Calculated properties

C3GePb2Si2 (Amm2, orthorhombic) by WC (remark: doubtful: it includes the strain energy of another functional's geometry) => mixing enthalpy with respect to Amm2 PbSiGe2 and Amm2 PbSiC2 26.34 meV per atom